Calculated properties

monoclinic Cs2(H3PO4)(SeO4) in P21/c, no. 14; r2SCAN meta-GGA; Se 4p orbital occupancy per atom: 1.4; VBM-referenced center of mass of the occupied Se 4p partial DOS: -4.62 eV; O 2p orbital occupancy per atom: 5.0; VBM-referenced center of mass of the occupied O 2p partial DOS: -2.21 eV
orthorhombic LiMnAsO4 in Pnma, no. 62; r2SCAN+U; O 2p orbital occupancy per atom: 5.1; VBM-referenced center of mass of the occupied O 2p partial DOS: -3.74 eV
Rb4RuO5 in C2; r2SCAN meta-GGA; Rb 4p orbital occupancy per atom: 5.9; VBM-referenced center of mass of the occupied Rb 4p partial DOS: -11.00 eV; Ru 4d orbital occupancy per atom: 5.4; VBM-referenced center of mass of the occupied Ru 4d partial DOS: -5.04 eV; O 2p orbital occupancy per atom: 5.0; VBM-referenced center of mass of the occupied O 2p partial DOS: -2.73 eV
Rb4Pu3SbTe8 in R-3m; r2SCAN+rVV10; Rb 4p orbital occupancy per atom: 6.0; VBM-referenced center of mass of the occupied Rb 4p partial DOS: -11.36 eV; Pu 6d orbital occupancy per atom: 2.1; Pu 5f orbital occupancy per atom: 5.4; VBM-referenced center of mass of the occupied Pu 5f partial DOS: -0.59 eV; Sb 5s orbital occupancy per atom: 2.0
monoclinic Tl2CeU2Se6 in C2/m, no. 12; r2SCAN+rVV10; U 6d orbital occupancy per atom: 2.2; U 5f orbital occupancy per atom: 3.0; mean energy of the filled uranium 5f states measured from the Fermi level: -0.76 eV; Se 4p orbital occupancy per atom: 4.5; mean energy of the filled selenium 4p states measured from the Fermi level: -3.03 eV
monoclinic MnTiS4 in P2/m, no. 10; r2SCAN+rVV10; Mn 3d orbital occupancy per atom: 5.3; VBM-referenced center of mass of the occupied Mn 3d partial DOS: -3.82 eV; Ti 3d orbital occupancy per atom: 2.6; S 3p orbital occupancy per atom: 4.5; VBM-referenced center of mass of the occupied S 3p partial DOS: -3.22 eV
tetragonal MnRh2Pt in P4/mmm, no. 123; r2SCAN meta-GGA; Mn 3d orbital occupancy per atom: 5.5; mean energy of the filled manganese 3d states measured from the Fermi level: -2.82 eV; Rh 4d orbital occupancy per atom: 8.3; mean energy of the filled rhodium 4d states measured from the Fermi level: -2.65 eV; Pt 5d orbital occupancy per atom: 8.9; mean energy of the filled platinum 5d states measured from the Fermi level: -3.80 eV
tetragonal Sr2MgIn4Ga3 in P-4m2, no. 115; r2SCAN meta-GGA; In 5s orbital occupancy per atom: 1.2; mean energy of the filled indium 5s states measured from the Fermi level: -5.95 eV; In 5p orbital occupancy per atom: 2.4; mean energy of the filled indium 5p states measured from the Fermi level: -2.97 eV; Ga 4s orbital occupancy per atom: 1.2; mean energy of the filled gallium 4s states measured from the Fermi level: -6.66 eV